First-principles data

[HSE06] Ac3Li2NaSb3H3 (R3, no. 146) (remark: doubtful: it includes the strain energy of another functional's geometry): energy of mixing from LiAcSbH and NaAcSbH in the P3m1 structure = 2.334 meV/atom